Simulation summary

DFT (PBEsol) predicts that wurtzite MgTe in P63mc (+1% biaxial strain in the (0001) plane) has a calculated band gap of 2.33 eV. As measured, unstrained MgTe (β, wurtzite, P63mc) has a band gap of 3.49 eV (direct).